At the PBEsol level, a film, in (110) orientation, of Tl5BiTe4 (around 9 Å in thickness, indices relative to the ordered structure's axes, outermost Tl exchanged for Rb) shows an average nearest-neighbor distance of 3.114 Å, a thickness excluding van der Waals radii of 8.505 Å and a substituent–host nearest-neighbor distance in the film of 3.534 Å.